Computed values

[HSE06 on r2SCAN geometries] low-density amorphous InGaZnO4 (5.24 g/cm³), O atom (neighbours Ga at 1.82 Å (which has 4 O), In at 2.10 Å (4 O), In at 2.12 Å (5 O); 3.36 Å from the defect) at an O vacancy holding one H (charge 0; as H on metal; the missing O was bonded to 1 In and 2 Zn; nearest metals Zn at 1.8 Å, In at 1.9 Å, Zn at 2.1 Å, Zn at 2.5 Å and Zn at 3.2 Å) (remark: a learned potential made the glass; this form is never the stable one in HSE06): s contribution to the local spin moment in the PAW sphere = 0.007 electrons, p-projected spin density integrated over the atomic PAW sphere = 0.056 electrons